First-principles data

DFT-PBE gives cubic Ti6BiSb (F4132) a formation enthalpy of -0.3 eV atom⁻¹. DFT (r2SCAN) gives tetragonal KBaMn4P4 (P4/mmm) a formation enthalpy of -0.9 eV atom⁻¹. r2SCAN+U+rVV10 gives orthorhombic CoV2Cl6 (Pnn2) a formation enthalpy of -1.4 eV atom⁻¹. r2SCAN+rVV10 predicts that tetragonal HfFeRu4Ge2 (P4/mmm) has a formation enthalpy of -0.5 eV atom⁻¹. DFT-PBE predicts that Nb3B3C (Cmcm) has a formation enthalpy of -0.7 eV atom⁻¹. DFT (r2SCAN) gives TiRe2Os (F-43m) (no spin) a formation enthalpy of -0.2 eV atom⁻¹. r2SCAN+rVV10 predicts that orthorhombic FeUN2Br2 (Cmcm) has a formation enthalpy of -1.0 eV atom⁻¹. r2SCAN+rVV10 predicts that trigonal CsGeIO6 (P312) has a formation enthalpy of -1.2 eV atom⁻¹. DFT-PBE predicts that rhombohedral KLaS2 (R-3m) has a formation enthalpy of -1.9 eV atom⁻¹. rev-vdW-DF2 gives monoclinic GaAlTe3 (Cm) a formation enthalpy of -0.3 eV atom⁻¹. r2SCAN+rVV10 gives wurtz-stannite Li2CdSiS4 a formation enthalpy of -1.1 eV atom⁻¹. DFT (r2SCAN) predicts that GeClF3 (R3m) has a formation enthalpy of -2.1 eV atom⁻¹. r2SCAN+rVV10 predicts that cubic Lu2MnSe4 (Fd-3m) has a formation enthalpy of -1.8 eV atom⁻¹. DFT-PBE gives YMg3NiSi (Cmcm) a formation enthalpy of -0.2 eV atom⁻¹. DFT (r2SCAN) gives orthorhombic Ba2CdAs2 (Ibam) a formation enthalpy of -1.1 eV atom⁻¹. DFT (r2SCAN) predicts that tetragonal NaPaF6 (P42/m) has a formation enthalpy of -3.8 eV atom⁻¹. DFT (r2SCAN) predicts that monoclinic SrLaVTcO6 (P21) has a formation enthalpy of -2.9 eV atom⁻¹. DFT (r2SCAN) gives monoclinic Na2BaSi2O6 (P21) a formation enthalpy of -2.9 eV atom⁻¹. r2SCAN+rVV10 predicts that tetragonal Cs2PbSeBr6 (I4/m) has a formation enthalpy of -1.1 eV atom⁻¹. DFT (r2SCAN) predicts that tetragonal RaO2 (I4/mmm) has a formation enthalpy of -2.0 eV atom⁻¹. r2SCAN+rVV10 predicts that CsYS4 (P4/nbm) has a formation enthalpy of -1.5 eV atom⁻¹. DFT-PBE gives NpIrSi (Pnma) a formation enthalpy of -0.6 eV atom⁻¹. r2SCAN+rVV10 predicts that monoclinic Li5AlS4 (P21/m) has a formation enthalpy of -1.5 eV atom⁻¹. r2SCAN+rVV10 predicts that triclinic GdBiI5Br (P1) has a formation enthalpy of -1.1 eV atom⁻¹.